DFT results

crystal; space group; case; method; remark; relative energy vs. the Pm ordering with 47% heteroatomic pairs [meV atom⁻¹]
FePtCuNi2; Cm; R3m order with 20% unlike pairs; DFT (r2SCAN); doubtful: it includes the strain energy of another functional's geometry; 13.34